Calculated properties

When tetragonal Mg2YRu2 [I4/mmm, #139] is calculated with r2SCAN+rVV10, the magnetization M is 0.4 Bohr magnetons per atom.

When monoclinic Ag2Ge4Sb5As [Cm, #8] is calculated with r²SCAN, the density is 5.705 g cm⁻³, the average nearest-neighbor distance is 2.581 Å, the cell length a is 7.604 Å, the b-axis length is 12.86 Å, the unit-cell parameter c is 7.594 Å and the lattice angle β of the conventional cell is 111.1 degrees.